L10 PdNi by PBEsol -> magnetic moment per atom 0.5 Bohr magnetons per atom